With r2SCAN meta-GGA, we obtain for Co6FeMn in Pmmm a magnetic moment of 2.2 μB/atom.
Calculations on Zn3HgS4 in R3m with HSE06 hybrid DFT yield a calculated smallest direct gap of 1.946 eV.
With DFT (PBEsol), we obtain for PtNiNb5Ti in Pmm2 a volume of 16 Å³/atom.
Calculations on CoZr4N5 in I4/m with PET-OMat-S (machine-learned potential) (remark: not the ground state) yield a volume of 12 Å³/atom.
With DFT-LDA, we obtain for CoFe3S6 in R-3 (remark: doubtful: it includes the strain energy of another functional's geometry) a formation energy of -0.6 eV/atom.
Calculations on NbRb2O3F in I4mm with vdW-DF2 yield a hole mass (harmonic mean over directions) of 1.823 m_e.
Calculations on Mn8Ge in I4/mmm (-1.6% biaxial strain in the (001) plane) with HSE06 hybrid DFT yield a density of states within about 0.2 eV of the Fermi level of 0.530 states/eV per atom, an energy relative to the unstrained cell of 6.890 meV/atom and a mean in-plane stress, positive in tension of -6.449 GPa.
Calculations on NbScCa2O6 in Fm-3m with QSGW yield a calculated band gap of 5.7 eV.